Calculated properties

* CdSSe2Zn2(010) [Cm, no. 8], thickness t = 4.1 Å: DFT-LDA (remark: doubtful: it includes the strain energy of another functional's geometry) surface energy per unit area 0.41 J m-2
* C3Ge2Si3Sn2 [P3m1, no. 156], Sb substituting for Sn (SbSn) (3-fold site), 1/6 substitution: r2SCAN meta-GGA lattice constant a 3.615 Å, lattice parameter c 14.92 Å, average of the 3 shortest interatomic distances from the doping site 2.204 Å, atomic volume change ΔΩ/Ω_0 0.635 %